Relaxed structures from a DFT study of Hf on Al's site next to Hf on Al's site in AlN (P63mc)

They can include metastable forms, forms that only their symmetry keeps from distorting, and reference structures, such as a clean host or a free molecule. Many lattices were held, and may come from another functional. Learned potentials proposed many of the starting structures, and made any amorphous part.

A supercell with the defect (78 Al, 2 Hf and 80 N atoms, charge -1, net moment 1 μB), relaxed in HSE06:
160
Lattice="-12.4285 0 0 6.2142 -5.3817 9.9579 -1.5536 13.4542 0" pbc="T T T"
Al -6.213 1.821 0.002
Al -3.141 1.833 0.002
Al -10.86 4.438 0.004
Al -7.763 4.498 0.004
Al -4.679 4.493 0.004
Al -1.581 4.477 0
Al -12.402 7.027 0.015
Al -9.329 7.173 0.003
Al -6.226 7.186 0
Al -7.793 9.875 0.004
Al -9.195 12.604 0.019
Al -6.218 12.574 0.011
Al -3.248 12.65 0.02
N -7.742 -0.891 1.917
N -4.653 -0.89 1.912
N -1.555 -0.891 1.916
N -9.312 1.801 1.902
N -6.212 1.798 1.906
N -3.112 1.797 1.903
N -0.004 1.794 1.903
N -10.872 4.463 1.907
N -7.763 4.486 1.909
N -4.667 4.482 1.909
N -1.56 4.478 1.9
N 0.005 7.144 1.911
N -9.314 7.16 1.912
N -6.217 7.176 1.907
N -3.117 7.161 1.899
N -10.849 9.849 1.93
N -7.76 9.871 1.909
N -4.664 9.868 1.905
N -10.834 -0.878 2.008
N -1.55 9.822 2.001
Al -10.868 0.919 2.505
Al -7.766 0.898 2.494
Al -4.658 0.9 2.495
Al -1.553 0.902 2.5
Al -9.314 3.587 2.498
Al -6.218 3.587 2.498
Al -3.109 3.587 2.491
Al -0.006 3.585 2.491
Al -10.869 6.26 2.489
Al -7.761 6.275 2.504
Al -4.668 6.277 2.493
Al -1.558 6.272 2.49
Al -9.309 8.963 2.483
Al -6.214 8.971 2.493
Al -3.121 8.952 2.498
Al 0.033 8.951 2.517
Al -10.845 11.637 2.523
Al -1.527 11.645 2.493
Al -7.753 11.66 2.503
Al -4.656 11.659 2.499
N -9.307 -1.798 4.416
N -6.208 -1.792 4.398
N -3.105 -1.793 4.395
N -0.005 -1.79 4.402
N -7.771 0.894 4.388
N -4.655 0.894 4.39
N -1.555 0.903 4.399
N 1.55 0.915 4.405
N -9.319 3.588 4.4
N -6.218 3.582 4.397
N -3.102 3.582 4.381
N -0.007 3.589 4.39
N -7.759 6.273 4.415
N -4.662 6.278 4.393
N -1.553 6.273 4.384
N 1.55 6.27 4.377
N -9.314 8.971 4.381
N -6.213 8.969 4.397
N -3.117 8.964 4.394
N 0.011 8.957 4.411
Al -7.761 -0.897 4.99
Al -4.656 -0.9 4.986
Al -1.552 -0.895 4.983
Al 1.555 -0.893 4.966
Al -9.321 1.79 4.984
Al -6.213 1.779 4.972
Al -3.108 1.795 4.989
Al -0.003 1.8 4.99
Al -7.767 4.473 5.004
Al -4.652 4.477 4.961
Al -1.558 4.484 4.985
Al 1.546 4.486 4.975
Al -9.334 7.181 4.955
Al -6.205 7.181 5
Al -3.099 7.176 4.972
Al 0.001 7.166 4.983
Al -7.773 9.866 4.976
Al -4.656 9.868 4.98
Al -1.554 9.863 4.965
Al 1.562 9.859 4.986
N -4.632 4.463 6.835
N -9.357 7.197 6.822
N -3.084 7.184 6.849
N -6.234 -3.58 6.866
N -3.094 -3.578 6.869
N -0.001 -3.584 6.873
N 3.098 -3.582 6.882
N -7.771 -0.898 6.885
N -4.658 -0.91 6.881
N -1.554 -0.89 6.882
N 1.547 -0.894 6.871
N -6.21 1.759 6.85
N -3.11 1.789 6.887
N -0.006 1.801 6.887
N 3.102 1.777 6.872
N -7.776 4.455 6.92
N -1.56 4.486 6.883
N 1.533 4.496 6.865
N -6.193 7.195 6.917
N -0.003 7.179 6.875
Al -6.161 3.561 7.439
Al -4.616 6.241 7.438
Al -7.8 6.299 7.416
Al -6.22 -1.793 7.476
Al -3.099 -1.792 7.473
Al -0.001 -1.792 7.461
Al 3.098 -1.788 7.462
Al -7.769 0.898 7.471
Al -4.659 0.882 7.478
Al -1.556 0.9 7.479
Al 1.544 0.894 7.47
Al -3.105 3.583 7.495
Al -0.01 3.595 7.481
Al 3.058 3.568 7.458
Al -1.549 6.282 7.474
Al 1.551 6.288 7.469
Al -6.218 9.02 7.457
Al -3.104 8.967 7.462
Al -0.006 8.972 7.462
Al 3.095 8.971 7.468
N 4.352 6.463 9.219
N -4.676 -4.323 9.318
N -6.049 3.305 9.283
N 2.955 3.525 9.318
N -4.342 6.266 9.282
N -1.535 -4.453 9.37
N 1.54 -4.469 9.372
N 4.608 -4.41 9.37
N -6.238 -1.767 9.375
N -3.078 -1.785 9.37
N -0.003 -1.781 9.367
N 3.077 -1.774 9.366
N -4.623 0.817 9.375
N -1.554 0.901 9.375
N 1.524 0.882 9.369
N 4.63 0.872 9.373
N -3.11 3.578 9.387
N -0.04 3.591 9.376
N -1.495 6.285 9.371
N 1.492 6.29 9.37
Hf 4.85 4.529 9.839
Hf -6.156 6.987 9.846
Al -4.725 4.514 9.935
Al -6.237 -3.56 9.952
Al -3.1 -3.564 9.953
Al 3.07 1.78 9.95
Al 1.511 4.49 9.952
